First-principles data

[DFT-r2SCAN] ordered Ta0.5Nb0.5Pt2 (C2/m): density ρ = 18.46 g cm⁻³, decomposition energy (negative if stable) = 9 meV per atom, energy of cohesion = 6.97 eV per atom, DOS at EF = 0.50 per eV per atom
[DFT-r2SCAN] GaB6 (P-3m1): density ρ = 3.39 g cm⁻³, decomposition energy (negative if stable) = 326 meV per atom, energy of cohesion = 5.39 eV per atom, DOS at EF = 0.11 per eV per atom
[DFT-r2SCAN] Mg6LuLi (P-43m): density ρ = 2.92 g cm⁻³, decomposition energy (negative if stable) = 45 meV per atom, energy of cohesion = 2.02 eV per atom, DOS at EF = 0.55 per eV per atom
[DFT-PBEsol] LaIr2Si2 (I4/mmm): density ρ = 11.16 g cm⁻³, DOS at EF = 0.42 per eV per atom